Pd₄Ni₃ (R-3m), FM ordering; GGA-PBEsol; net magnetization: 0.50 μ_B/atom
MgZn₃S₄ (P3m1), uniaxial strain ε = -3.6% along [0001]; GGA-PBEsol; ε(0): 8.3
PbGe₂SiO₈ (Cmmm); GGA-PBE; effective mass of electrons: 0.19 m_e
HfSi5Ge6 (P-4m2); GGA-PBE; density of states within about 0.4 eV of the Fermi energy: 0.202 states/eV per atom
ZnSnP₂ (zinc tin phosphide) (Pmn2₁); HSE06@PBE; calculated E_gap: 1.27 eV [experiment: ZnSnP2 (chalcopyrite, I-42d): band gap = 1.45 eV]
Pt₂GeSi (P2₁/m), +0.5% biaxial strain parallel to (010); RPBE; density of states within about 0.2 eV of the Fermi energy: 0.266 states/eV per atom
GeSb₂Te₄ (GST124), atomically thin sheet, +0.75% in-plane biaxial strain; GGA-PBE (remark: doubtful); E_vac − E_CBM: 4.93 eV
Ag₆InSn (P4/mmm), -1% biaxial strain parallel to (100); PET-OMat-S (machine-learned potential); average volume per atom: 19.2 A^3/atom